DFT results

Zr in place of one Cu atom 1.8 Å below the Cu(100) surface was studied in rev-vdW-DF2 (remark: this method missed its lab check on pure metals), where its reaction energy ΔE for host + Zr(s) → Zr-substituted host + Cu(s) equals 0.17 eV and its energy of the impurity at this site relative to the same kind of site 5.4 Å deep (negative means more stable here) equals -0.13 eV.
Within PBEsol on r2SCAN geometries, La on Cu's site in amorphous Cu50Zr50 (mean over sites) (remark: not checked against measurements; a learned potential made the glass) is found to have an E_f of the substitutional defect relative to bulk La and bulk Cu of 1.59 eV.
Within RPBE on r2SCAN geometries, Ti_Hf in a-Hf₄₁Si₁₁N₄₈ (mean value over the sites sampled) (remark: not checked against measurements; a learned potential made the glass) is found to have an E_f of the substitutional defect relative to bulk Ti and bulk Hf of 0.38 eV.
Within r²SCAN, Si on Zr's site in amorphous ZrB2 (mean over sites) (remark: not checked against measurements; a learned potential made the glass) is found to have an E_f of the substitutional defect relative to bulk Si and bulk Zr of 3.02 eV.